Calculations on Y2TeO6(10-11) (space group R-3) (t_film = 9.8 Å) with MACE-MPA-0 (machine-learned potential) yield a surface energy of 0.8 J/m2.

With DFT-LDA, we obtain for the (0001) surface of alpha-quartz GeO2 (space group P3221) (5.8 Å film) (remark: doubtful: it includes the strain energy of another functional's geometry) a surface energy of 1.8 J/m2.

With DFT-LDA, we obtain for the (110) surface plane of Fe-Pt-Ni compound Fe2PtNi (space group Pmmm) (t_film = 6.3 Å) (remark: doubtful: it includes the strain energy of another functional's geometry) a surface energy of 2.7 J/m2.

With PET-OMat-S (machine-learned potential), we obtain for the (11-20) surface plane of K2PdC2 (potassium palladium carbide) (space group P-3m1) (t_film = 7.8 Å) a surface energy of 0.3 J/m2.